r²SCAN gives the Al-O pair (Al on Ru's site and interstitial O) in Ru (P63/mmc) (96-site supercell, 1.72 Å apart, sharing no host neighbours, O beside 3 Ru) a shortest O-Ru distance of 1.94 Å.